Simulation summary

r2SCAN with semicore states predicts that a Ga atom (bonded to 4 O at 1.85 to 1.95 Å) in amorphous Ga-Zn oxide (Ga:Zn = 5:1) (defect-free, quenched sample 5) (remark: such values missed their lab check; a learned potential made the glass) has a nuclear quadrupole coupling constant C_Q of ⁷¹Ga of 32.3 MHz. r²SCAN gives a Ga atom (bonded to 4 O; 3.55 Å from the defect) at an O vacancy (charge 0; the missing O was bonded to 3 Ga; nearest metals Ga at 1.4 Å, Ga at 1.7 Å, Ga at 2.5 Å, Ga at 3.3 Å and Ga at 3.4 Å) in non-crystalline Ga$_{2}$O$_{3}$ (remark: such values missed their lab check; a learned potential made the glass) a nuclear quadrupole coupling constant C_Q of ⁷¹Ga of 16.0 MHz and a η$_{Q}$ of 0.21. HSE06 on r2SCAN geometries predicts that a Ga atom (bonded to 4 O; 3.68 Å from the defect) at an O vacancy holding two H (charge 0; as two H on metals; the missing O was bonded to 3 Ga; nearest metals Ga at 2.1 Å, Ga at 2.3 Å, Ga at 2.9 Å, Zn at 3.0 Å and Ga at 3.2 Å) in amorphous indium gallium zinc oxide with an atomic ratio of In:Ga:Zn = 1:4:1 (remark: such values missed their lab check; a learned potential made the glass; includes a lasting rearrangement of the glass) has a nuclear quadrupole coupling constant C_Q of ⁷¹Ga of -14.1 MHz. HSE06 on r2SCAN geometries gives a Ga atom (neighbours O at 1.84, 1.88, 1.95 and 1.97 Å; H at 1.80 Å; nearest metal Ga at 2.76 Å; 1.8 Å from the defect) at interstitial H (charge -1; as H on metal; nearest metals Ga at 1.8 Å, In at 2.0 Å, In at 2.1 Å, Ga at 3.0 Å and Ga at 3.6 Å) in amorphous In-Ga-O with In:Ga = 1:2 (remark: such values missed their lab check; a learned potential made the glass; usually not the lowest form at this charge) a nuclear quadrupole coupling constant C_Q of ⁷¹Ga of -19.1 MHz and a η$_{Q}$ of 0.38. HSE06 on r2SCAN geometries gives a Ga atom (bonded to 4 O; 2.27 Å from the defect) at an O vacancy with one H 2.5 Å away (charge -1; as H on metal; the missing O was bonded to 2 Ga and 2 Zn; the metals nearest to the vacant site are Zn at 1.6 Å, Ga at 2.1 Å, Ga at 2.2 Å, Zn at 2.4 Å and Ga at 3.6 Å) in amorphous Ga-Zn-O with Ga:Zn = 2:1 (remark: such values missed their lab check; a learned potential made the glass; metals trap two of the electrons; the sign means little, as η is near 1) a nuclear quadrupole coupling constant C_Q of ⁷¹Ga of 11.2 MHz. LAK on r2SCAN geometries gives a Ga atom (bonded to 5 O at 1.84 to 2.18 Å) in amorphous In-Ga oxide (In:Ga = 1:5) (defect-free, quenched sample 8) (remark: such values missed their lab check; a learned potential made the glass; the sign means little, as η is near 1) a nuclear quadrupole coupling constant C_Q of ⁷¹Ga of 17.2 MHz. r²SCAN gives a Ga atom (bonded to 4 O; 2.52 Å from the defect) at an O vacancy (charge +2; the missing O was bonded to 1 In and 2 Ga; nearest metals In at 2.0 Å, Ga at 2.3 Å, Ga at 2.5 Å, Ga at 3.5 Å and Ga at 3.7 Å) in amorphous indium gallium zinc oxide with an atomic ratio of In:Ga:Zn = 2:3:1 (remark: such values missed their lab check; a learned potential made the glass; includes a lasting rearrangement of the glass) a nuclear quadrupole coupling constant C_Q of ⁷¹Ga of 21.3 MHz and a η$_{Q}$ of 0.78. r²SCAN gives a Ga atom (bonded to 5 O; 3.73 Å from the defect) at an O vacancy with one H 3.9 Å away (charge -1; as H on metal; the missing O was bonded to 1 In and 2 Ga; the metals nearest to the vacant site are In at 1.4 Å, Ga at 1.7 Å, Zn at 2.2 Å, Ga at 2.8 Å and Zn at 3.6 Å) in amorphous indium gallium zinc oxide with an atomic ratio of In:Ga:Zn = 1:2:1 (remark: such values missed their lab check; a learned potential made the glass; metals trap two of the electrons, and in HSE06 such forms are almost never as stable as charge +1) a nuclear quadrupole coupling constant C_Q of ⁷¹Ga of -16.6 MHz and a η$_{Q}$ of 0.30.